Simulation summary

Calculations on the reaction SiF3* → SiF2* + F* on Rh(111) with optB88-vdW//rev-vdW-DF2 (remark: the same calculation in rev-vdW-DF2 missed its lab check) yield an E_TS − E_IS, with the adsorbed reactant as initial state of 1.39 eV. With r2SCAN+rVV10//rev-vdW-DF2, we obtain for AlI3* → AlI2* + I* on Mo(111) (remark: the same calculation in rev-vdW-DF2 missed its lab check; it probably has a faster way to split) an E_TS − E_IS, with the adsorbed reactant as initial state of 0.07 eV and a saddle-point energy with respect to the gaseous reactant of -5.02 eV. Calculations on dissociation of adsorbed MoF3 into MoF2* and F* on Si-terminated t-MoSi2(112) (tetragonal) with optB88-vdW//rev-vdW-DF2 (remark: the same calculation in rev-vdW-DF2 missed its lab check; further bonds break past the saddle) yield an E_TS − E_IS, with the adsorbed reactant as initial state of 0.04 eV. With RPBE//rev-vdW-DF2, we obtain for the reaction AlH(N(CH3)2)* → Al(N(CH3)2)* + H* on Al/Sc-terminated Al3Sc(111) an E_TS − E_IS, with the adsorbed reactant as initial state of 0.23 eV. With r2SCAN+rVV10//rev-vdW-DF2, we obtain for CH3CCH* → CH3CC* + H* on Ru(10-15) (remark: the same calculation in rev-vdW-DF2 missed its lab check) an E_TS − E_IS, with the adsorbed reactant as initial state of 0.13 eV and a saddle-point energy with respect to the gaseous reactant of -3.42 eV. Calculations on H2O* → OH* + H* on Ir(111) with optB88-vdW//rev-vdW-DF2 (remark: the same calculation in rev-vdW-DF2 missed its lab check) yield an E_TS − E_IS, with the adsorbed reactant as initial state of 0.81 eV and a saddle-point energy with respect to the gaseous reactant of 0.28 eV. Calculations on the reaction SiHI* → SiI* + H* on Ni/Si-terminated NiSi(010) (axes b < a < c) with RPBE//rev-vdW-DF2 yield an E_TS − E_IS, with the adsorbed reactant as initial state of 0.23 eV. With optB88-vdW//rev-vdW-DF2, we obtain for the reaction TiCpNCl* → TiCpN* + Cl* on N/Ti-terminated TiN(100) (remark: the same calculation in rev-vdW-DF2 missed its lab check) an E_TS − E_IS, with the adsorbed reactant as initial state of 1.16 eV. Calculations on the reaction Ni(Me-amd)2* → Ni(CH3NC(CH3)NCH2)(Me-amd)* + H* on Ni-terminated δ-Ni2Si(100) (axes b < a < c) (Me-amd: N,N'-dimethylacetamidinate) with r2SCAN+rVV10//rev-vdW-DF2 (remark: the same calculation in rev-vdW-DF2 missed its lab check) yield an E_TS − E_IS, with the adsorbed reactant as initial state of 0.77 eV and a saddle-point energy with respect to the gaseous reactant of -3.85 eV. Calculations on the splitting of Al(CH3)ClI* into AlClI* and CH3* on the Al3Ti(110) surface with aluminum as the outermost layer with RPBE//rev-vdW-DF2 yield an E_TS − E_IS, with the adsorbed reactant as initial state of 0.37 eV and a saddle-point energy with respect to the gaseous reactant of -0.62 eV. Calculations on the transfer of one hydrogen atom from adsorbed HN(CH3)2 to the Mo/N-terminated β-Mo2N(001) surface to leave adsorbed N(CH3)2 with rev-vdW-DF2 (remark: this method missed its lab check) yield an E_TS − E_IS, with the adsorbed reactant as initial state of 1.02 eV and a saddle-point energy with respect to the gaseous reactant of -0.49 eV. Calculations on the reaction cyclo[CCCHCHCH]* → CCHCHCHC* on Si-terminated ZrSi2(021) (axes c < a < b) with r2SCAN+rVV10//rev-vdW-DF2 (remark: the same calculation in rev-vdW-DF2 missed its lab check; the saddle has no imaginary mode on a rigid slab) yield an E_TS − E_IS, with the adsorbed reactant as initial state of 1.23 eV.